r²SCAN+SOC gives the (110) Ti3MoCu2 surface (#123) (slab thickness = 8.9 Å) a D(E) averaged from about 0.2 eV below to about 0.2 eV above EF of 1.102 states/eV per atom.